Calculated properties

We ran r²SCAN on tetragonal Y4TaN5(110) surface in I4 (Y-terminated, with N beneath and, on the other side, N-terminated, with Y beneath) and found that its mean surface energy is 1.62 J/m² and its mean tensile surface stress averaged over directions is 1.1 N/m.